{"formula": "initially bare Ru(10-10), after adsorbing 17.4 S per nm²", "case": "reaction 1/2 S2(g) → S(surface), 0.92 nm² cell", "xc": "RPBE//r²SCAN+rVV10", "remark": "r2SCAN+rVV10 missed its lab check; a rebuilt layer, which a real surface needn't reach; r2SCAN+rVV10's magnetism here may be an artefact", "mean ΔE_rxn from zero up to this coverage [eV]": -1.48, "mean differential reaction energy over the coverage step from 13.1 per nm² to this coverage [eV]": -0.45}
{"formula": "Br-covered ZrN(100) at a coverage of 4.8 Br atoms/nm², starting from the clean surface", "case": "reaction HBr(g) → Br(surface) + 1/2 H2(g), surface unit cell of 0.84 nm²", "xc": "RPBE//r²SCAN+rVV10", "remark": "not checked against measurements", "mean ΔE_rxn from zero up to this coverage [eV]": -1.79}
{"formula": "W(100) surface carrying 15.0 adsorbed fluorine atoms per nm², with no termination before adsorption", "case": "reaction 1/2 F2(g) → F(surface), surface unit cell of 0.80 nm²", "xc": "rev-vdW-DF2//r²SCAN+rVV10", "remark": "r2SCAN+rVV10 missed its lab check; r2SCAN+rVV10's magnetism here may be an artefact", "mean ΔE_rxn from zero up to this coverage [eV]": -4.18, "mean differential reaction energy over the coverage step from 10.0 per nm² to this coverage [eV]": -3.59}
{"formula": "Pd(111) surface carrying 5.1 adsorbed fluorine atoms per nm², with no termination before adsorption", "case": "reaction 1/2 F2(g) → F(surface), surface unit cell of 0.79 nm²", "xc": "r²SCAN+rVV10", "remark": "this method missed its lab check; its electronic state is in doubt; r2SCAN+rVV10's magnetism here may be an artefact", "mean ΔE_rxn from zero up to this coverage [eV]": -2.45, "mean differential reaction energy over the coverage step from 3.8 per nm² to this coverage [eV]": -2.25}